DFT results

Compound	Symmetry	System	Method	Remark	Result
non-crystalline Zn2SiO4	-	reaction Si-O + H2O → Si-OH + H-O of one molecule with one Si-O bond, for one 1.6 Å Si–O bond chosen for a low-energy transition state, attacked Si bonded to 4 O, leaving O bonded to 1 Si and 1 Zn with a bond angle of 109°	rev-vdW-DF2 on r²SCAN+rVV10 geometries	the same calculation in r2SCAN+rVV10 missed its lab check on reaction energies; a learned potential made the glass; other bonds change too; the search is unsure in glasses with a metal	ΔE_rxn (vs. free molecule + empty glass, negative = favourable) -0.46 eV
Co(CO)⁻ + Cl dissociation channel of isolated CoCl(CO)⁻	-	-	ωB97M-V//ωB97X-D3(BJ)	not checked against measurements; unsure, as CCSD(T) disagrees; spin-contaminated	reaction energy for dissociation at 0 K 5.74 eV
HfN	#225	under uniaxial tension along [100], all other stress components relaxed	r²SCAN	past the first instability in r2SCAN	shortest interatomic distance d(Hf–N) at the highest stress for pairs that were neighbours before straining 2.23 Å; d_max(Hf–N) at peak stress over pairs that are neighbors at zero strain 2.51 Å
Cl on O's site in amorphous InGaZnO4 (cooled at 270 K/ps)	-	at an O site originally bonded to Ga at 1.87 Å, Zn at 2.03 Å, Zn at 2.05 Å, In at 2.26 Å, Fermi level at the conduction band minimum, against ½Cl2 and ½O2	HISS	a learned potential made the glass; not checked against measurements; one site in one model; includes a lasting rearrangement of the glass	formation energy in charge state +1 2.61 eV; formation energy in charge state -1 2.66 eV
Ru(0001), with a quarter layer of O in hcp hollows (2×2)	-	surface Ru atom (bonded to H and 9 Ru; 1.2 Å below the adsorbate-free surface's top heavy atom) beside reacted SiH2(NMe2)2 (split into C4H12N2Si (on O and Ru) and 2 × H (on Ru)), coverage 0.99 per nm²	RPBE ΔSCF on r²SCAN+rVV10 geometries	its lab check passed, but had no case like this; other products may be lower	Fermi-referenced Ru 3d5/2 XPS binding energy calibrated to a single measured peak 279.49 eV; Ru 3d5/2 binding energy shift relative to the substrate peak -0.50 eV
bare W(110)	-	reaction H2 → H* + H*, 1.13 nm² cell, gas at 10 Pa	transition-state theory on optB88-vdW//r²SCAN+rVV10	r2SCAN+rVV10 missed its lab check on barriers; assumes that the H is carried off; the adsorbed molecule has a nearly broken bond	log₁₀ of the net reaction rate per surface site (s⁻¹) at 150 °C, side reactions ignored 5.2; log₁₀ of the net reaction rate per surface site (s⁻¹) at 250 °C, side reactions ignored 5.2; log₁₀ of the net reaction rate per surface site (s⁻¹) at 350 °C, side reactions ignored 5.1; log₁₀ of the net reaction rate per surface site (s⁻¹) at 450 °C, side reactions ignored 5.0
Rh substituting for W in amorphous W2C	-	site-averaged	r²SCAN	a learned potential made the glass	Bader charge on the Rh atom -0.32 e; Bader volume of Rh 15.2 Å^3; magnetic moment of Rh 0.0 Bohr magnetons; distance from Rh to its nearest neighbor 2.16 Å
monoclinic (P21/c) Hf0.5Zr0.5O2 with Al on 3.12% and Y on 3.12% of cation sites and compensating vacancies on 1.56% of O sites	-	zero external stress, random alloy modelled by one Hf15Zr15AlYO63 SQS	LDA	not checked against measurements	total energy relative to the ferroelectric orthorhombic phase (Pca21) -42.3 meV per formula unit
elementary step Co(CO)3(NO)* → Co(CO)2(NO)* + CO* on CoAl(110) with mixed Al/Co termination	-	-	optB88-vdW//rev-vdW-DF2	the same calculation in rev-vdW-DF2 missed its lab check	activation energy from the adsorbed reactant 0.22 eV; transition-state level on the energy profile, with the gas-phase reactant as zero -2.65 eV
Ir(111) slab with an adatom	-	reaction Ir(acac)* → Ir(acac)(g) at the added Ir atom (originally bonded to 3 Ir), 1.59 nm² supercell	r²SCAN+rVV10	not checked against measurements	E_des of the etch product 5.68 eV
elementary step CH2CHCC* + * → CHCHCC* + H* on Mo(321)	-	-	harmonic transition-state theory on r²SCAN+rVV10//rev-vdW-DF2	the same calculation in rev-vdW-DF2 missed its lab check on barriers	log10(k1/s⁻¹), forward step, T = 200 °C 8.1; log10(k1/s⁻¹), forward step, T = 300 °C 9.0; log10(k1/s⁻¹), forward step, T = 400 °C 9.7; log10 of the reverse rate constant in s⁻¹ at 300 °C, per site at unit coverages 3.7
4H-SiC	#186	F_C–P_Si, 4H polytype, charge +1, spin 1/2, on the hexagonal site of Si and the quasi-cubic site of C, about C1 symmetry, nucleus: C with 4 Si at 1.88 to 1.89 Å, 1.88 Å from the atom with the most spin	DD-PBE0 on HSE06 geometries	-	isotropic ¹³C hyperfine coupling constant 7.41 MHz; dipolar part of the ¹³C hyperfine interaction, (A∥ − A_iso)/2 3.28 MHz; N↑ − N↓ in the atom's Voronoi cell 0.036 electrons
silicon atom replacing nickel at the Σ3 [1-10](112) symmetric tilt grain boundary in NiAl of CsCl type	-	area per solute atom of 0.80 nm²	GGA-PBEsol	not checked against measurements	E_seg at the most stable segregation site, relative to a substitutional site in bulk NiAl (negative if bound) -0.58 eV
Ni(CO)3⁻ formation through loss of neutral C2H4 in DEA to gaseous Ni(C2H4)(CO)3	-	-	B2GP-PLYP-D3(BJ)//ωB97X-D3(BJ)	not checked against measurements; spin-contaminated	0 K thermochemical limit for the reaction 0.22 eV
gaseous SiI4	-	name: silicon tetraiodide	ωB97X-D3(BJ)	-	center–ligand internuclear distance R(Si–I) 2.399 Å; minimum I-Si-I angle 109 degrees; largest iodine–silicon–iodine bond angle 110 degrees
the second transition state in the aqueous oxidation of the Si-Si bond of SiF-Si under the dimer of a nine-atom cage cut from Si(100) and capped with H (a cluster model of silicon) by HO2⁻	-	3 further explicit waters, etchant at 1 mol/L, multistep oxidation; at this point: Si-O forms, Si-Si breaks and O-O breaks	ωB97M-V/SMD//B3LYP-D4	-	bond order (Wiberg) of the Si–Si linkage to the departing fragment 0.65; net atomic charge of the silicon centre from intrinsic atomic orbitals 0.86 e; charge of the departing Si atom in the intrinsic atomic orbital basis 0.14 e
H-terminated Si(111) (one H per surface Si atom)	-	etch step (*Si)3Si(OH) + HF(g) → (*Si)2SiF(OH) + *SiH (HF breaking the Si-Si back bond), cell area 1.15 nm²	transition-state theory on HSE06-D3(BJ)//r²SCAN+rVV10 with a ωB97M-V cluster correction	r2SCAN+rVV10 missed its lab check on barriers	base-10 logarithm of the reaction rate in s⁻¹ per unoccupied site, starting from the gaseous reactant at 1 Torr and 25 °C -24.2; base-10 logarithm of the reaction rate in s⁻¹ per unoccupied site, starting from the gaseous reactant at 1 Torr and 250 °C -12.7; base-10 logarithm of the reaction rate in s⁻¹ per unoccupied site, starting from the gaseous reactant at 1 Torr and 600 °C -6.4; log₁₀ of the surface reaction rate constant k (s⁻¹) from the adsorbed state at 25 °C -21.3; log₁₀ of the surface reaction rate constant k (s⁻¹) from the adsorbed state at 250 °C -7.2; log₁₀ of the surface reaction rate constant k (s⁻¹) from the adsorbed state at 600 °C 0.3
ZB AlN:Mg,O (8.33% of cations replaced by Mg, 8.33% of anions by O)	-	zero external stress, random alloy modelled by one Al44Mg4N44O4 SQS	LDA	not checked against measurements	E − Ewz 40.8 meV per formula unit
Si32P4O74 model of phosphosilicate glass with one phosphorus atom per eight silicon atoms	-	reaction P-O + HF → P-F + H-O of one molecule with one P-O bond, single site chosen for a low-energy product: bond length 1.59 Å, P under attack with 4 O neighbors, departing O with 2 P neighbors and a bond angle of 132°	r²SCAN+rVV10	not checked against measurements; the glass is a bond-switching model	energy of the molecular precursor state relative to the gas-phase molecule plus the empty glass -0.76 eV
single interstitial Zn atom in a-Al3O3N	-	charge state +1, EF at midgap, averaged over the lowest-energy site of each cell	r²SCAN+rVV10 on r²SCAN geometries	not checked against measurements; a learned potential made the glass; the glass settled further in some cells	solution energy with bulk zinc as the reference state 2.05 eV; dissolution energy with respect to a free Zn atom 0.37 eV
Re2Al	#139	Re_i defect	r²SCAN	a host atom left its site as it relaxed	relaxation volume V_rel calculated with a supercell of 216 lattice sites 24.9 Å^3; minimum interatomic distance between the defect atom and Re 2.28 Å; net atomic charge of the Re defect atom from Bader analysis -2.32 e
SrGaGe	#194	r2SCAN lattice parameters and atomic positions	r²SCAN + SOC + Boltzmann transport with a constant mean free path	not checked against measurements	transverse Lorentz-force magnetoresistance Δρ/ρ (mean over three axes, B × MFP = 100 T nm) 1.6 %; transverse Lorentz-force magnetoresistance Δρ/ρ (mean over three axes, B × MFP = 1000 T nm) 41 %; orbital Δρ/ρ (B ∥ I, three-axis average, Bℓ = 100 T nm) 0.28 %; orbital Δρ/ρ (B ∥ I, three-axis average, Bℓ = 1000 T nm) 8.0 %
O-site Cl in an o-phase Hf0.5Zr0.5O2 capacitor with W(001) top and bottom electrodes	-	2.3 angstrom from the electrode's outer atomic plane at interface no. 1, bonding partners 2 Hf and 1 W, 7.5×10¹³ per square centimetre	LAK	one site in one model; includes a wider rearrangement of the stack; not checked against measurements	defect formation energy for electrons exchanged with the electrode Fermi level, with respect to Cl2 and O2 molecules 3.47 eV
the gas-phase dissociative ionization e⁻ + PhCHO → C7H5O (SMILES O=[C]c1ccccc1) + H⁺ + 2 e⁻	-	parent molecule: benzaldehyde	B2GP-PLYP-D3(BJ)//ωB97X-D3(BJ)	this method's mean absolute error is over its lab check's limit	0 K thermochemical limit for the reaction 17.33 eV
amorphous In-Ga-Zn oxide (In:Ga:Zn = 1:3:6)	-	O atom (bonded to 1 In and 3 Zn; 3.90 Å from the defect) at interstitial H (charge -1; as a hydroxyl; nearest metals Ga at 2.4 Å, Zn at 2.6 Å, In at 2.7 Å, In at 2.7 Å and Zn at 3.0 Å)	r²SCAN	such values missed their lab check; a learned potential made the glass; metals trap two of the electrons, and in HSE06 such forms are almost never as stable as charge +1	¹⁷O quadrupolar coupling constant C_Q 1.37 MHz; asymmetry parameter η of the electric field gradient tensor 0.78
perovskite BaTiO3 with 1 Ba for Ti and 1 O vacancy in 8 formula units	-	lowest arrangement found, stress-free, space group Cm, pseudocubic axes a ≤ b ≤ c	GGA-PBEsol	not checked against measurements; an anion lies between two sites, so this means little; includes local shifts around the defects	average polar displacement of Ti along a 0.025 Å; mean Ti polar displacement along the b axis 0.063 Å; average polar shift of Ti in the c direction 0.309 Å
Mo(NH2)(CO)3* dissociation to Mo(NH)(CO)3* and H* on the Mo/N termination of β-Mo2N(001)	-	-	harmonic transition-state theory on optB88-vdW//rev-vdW-DF2	the same calculation in rev-vdW-DF2 missed its lab check on barriers	log10(k1/s⁻¹), forward step, T = 200 °C 2.1; log10(k1/s⁻¹), forward step, T = 300 °C 4.1; log10(k1/s⁻¹), forward step, T = 400 °C 5.4; log10 of the reverse rate constant in s⁻¹ at 300 °C, per site at unit coverages 2.0
amorphous indium gallium zinc oxide with an atomic ratio of In:Ga:Zn = 4:1:1	-	Ga atom (bonded to 4 O at 1.81 to 1.88 Å) (the lower in coupling of 2 such), pristine structure from quench run 2	r²SCAN	such values missed their lab check; a learned potential made the glass	⁷¹Ga quadrupolar coupling constant C_Q 14.1 MHz; asymmetry parameter η of the electric field gradient tensor 0.48
(001)-oriented polar orthorhombic Hf0.5Zr0.5O2 (space group Pca2_1) between short-circuited (110)-oriented tungsten electrodes	-	8 cation planes thick, ordered alloy, bcc W strained to fit the film, abrupt single-domain model, polarization counted from cubic fluorite, with Ta in place of all the outermost cations and 1/2 O added for each outermost cation at its top interface, polarized toward the top interface	PBEsol on r²SCAN+rVV10 geometries	not checked against measurements	top-interface n-type SBH change from its stoichiometric value -0.62 eV
gallium zinc oxide (amorphous, 5 Ga per 1 Zn)	-	O vacancy (charge +1; the missing O was bonded to 1 Ga and 2 Zn; nearest metals Ga at 1.9 Å, Zn at 2.3 Å, Zn at 2.5 Å, Ga at 3.3 Å and Ga at 3.5 Å)	HSE06 on r²SCAN geometries	not checked against measurements; a learned potential made the glass; this form is never the stable one in HSE06	root-mean-square width of the entire electron spin resonance spectrum arising from indium, gallium and hydrogen hyperfine interactions 98.9 mT; overall ESR hyperfine broadening from In, Ga and H nuclei (standard deviation σ, single dominant nucleus excluded) 3.6 mT; PR_spin (fraction of cell, ≈170 atoms) 0.023
La-substituted Al0.67Sc0.33N in the rocksalt structure (La cation-site fraction 4.17%)	-	zero external stress, random alloy modelled by one Al30Sc16La2N48 SQS	r²SCAN	the same calculation in r2SCAN+rVV10 missed its lab check	E − Ewz 262.0 meV per formula unit
Ge	-	Ta_Ge defect, total magnetic moment 1 μB for q = 0 and 2 μB for q = -1	DD-r²SCAN	-	generalised configuration coordinate offset ΔQ between the 0 and -1 charge states 0.99 amu^½ Å; peak atomic displacement for the 0/-1 charge-state pair 0.03 Å